DFT results

an In monomer on Ta(110) was studied in r²SCAN+rVV10 (remark: this method missed its lab check on barriers), where its activation energy for adatom hopping along the easiest direction equals 0.140 eV. a single Ta adatom on W(100) was studied in PBEsol (remark: the same calculation in r2SCAN+rVV10 missed its lab check on barriers), where its activation energy for adatom hopping along the easiest direction equals 1.782 eV, its second-lowest directional hopping barrier for surface diffusion equals 1.799 eV and its energy barrier for the exchange mechanism with a surface atom equals 1.974 eV. a Mg monomer on Ag(111) was studied in r²SCAN+rVV10 (remark: this method missed its lab check on barriers), where its activation energy for adatom hopping along the easiest direction equals 0.039 eV. a Hf monomer on Cu(110) was studied in RPBE (remark: the same calculation in r2SCAN+rVV10 missed its lab check on barriers; the adatom is metastable, as it's lower once it enters or rearranges the surface; the adatom is partly embedded, or the surface buckles under it), where its activation energy for adatom hopping along the easiest direction equals 0.251 eV, its second-lowest directional hopping barrier for surface diffusion equals 2.009 eV and its energy barrier for the exchange mechanism with a surface atom equals 0.024 eV. Within r²SCAN+rVV10, a single cobalt adatom on aluminum (111) subjected to 1.5% in-plane biaxial compression (remark: not checked against measurements; the adatom is metastable, as it's lower once it enters or rearranges the surface; functionals disagree on its spin) is found to have an activation energy for adatom hopping along the easiest direction of 0.128 eV. Within RPBE, an isolated Co adatom on Mo(110) whose top layer contains Ta at a fraction of 1/4 (remark: not checked against measurements; functionals disagree on its spin; the added element's arrangement is assumed) is found to have an activation energy for adatom hopping along the easiest direction of 0.611 eV.